Formula  Symmetry  Method  Bulk modulus [GPa]
Y4CuAg2Zn intermetallic  R-3m, #166  r2SCAN  71
LaPdSn2  P21/m  r2SCAN  79
Sc2CuGa3 intermetallic  P3m1, #156  r2SCAN  94
silver scandium fluoride Ag7ScF12  R-3, #148  r2SCAN  58
WPd2Ag intermetallic  P4/mmm, #123  r2SCAN  183
strontium hafnium tungsten oxide SrHfWO6  P-31c, #163  r2SCAN  101
Rh2MnPb intermetallic  Fm-3m, #225  r2SCAN  168
Ba12Pd6Bi intermetallic  Im-3, #204  r2SCAN  18